DFT results

crystal, symmetry, method, result
rhombohedral F6GeHg2, R3m, r2SCAN meta-GGA, formation energy from the elements -2.04 eV/atom
monoclinic BClSSe2Tl4, Cm, DD-r2SCANH with spin-orbit coupling, calculated E_gap 2.14 eV